* bare RuAl(110), C atom (bonded to 2 C and 2 Co) of intact adsorbed dicobalt hexacarbonyl tert-butylacetylene, coverage 1.00 per nm²: PBEsol ΔSCF on r2SCAN+rVV10 geometries (remark: not checked against measurements; at best metastable, as a reacted form is lower) core-level C 1s binding-energy shift (relative to C bonded to 2 C and 2 Co in gaseous CCTBA, after adding the adsorbate-free surface's work function) -1.82 eV
* SrTiO3(001) (tetragonal phase, SrO termination, no adsorbates), etch step *OH + *OH → *O + H2O(g) (H2O forming from OH and a neighbouring OH; once the site has reacted with 2 HF), 1.21 nm² cell: HSE06-D3(BJ)//r2SCAN+rVV10 (remark: not checked against measurements; the initial surface may have a lower form) reaction energy including product desorption 2.00 eV, energy of reaction to the adsorbed products, desorption energy not included 0.95 eV
* rock-salt titanium monocarbide, nitrogen replacing carbon: r2SCAN (remark: not checked against measurements) defect relaxation volume -1.4 Å³, dE_f/dε for biaxial strain in the (001) plane, tension positive 36 meV/%, slope of defect formation energy vs. axial tensile strain, uniaxial stress in the [100] direction 14 meV/%
* gas-phase ion-pair formation e⁻ + RhCp(CO)(SMe2) → RhCp(SMe2)⁻ + CO⁺ + e⁻: B2GP-PLYP-D3(BJ)//ωB97X-D3(BJ) (remark: not checked against measurements) Eth (thermochemical, 0 K) 15.85 eV